carbon substituted for silicon near the interface of SiO2 with the (11-20) face of 4H-SiC, 0.6 Å into the amorphous SiO2 from interface 2, at a site bonded to 1 C + 3 O by r²SCAN (remark: one site in one model; the same calculation in HSE06 missed its lab check) → trap energy ET − EV for the +2/0 transition, with EV of 4H-SiC 0.05 eV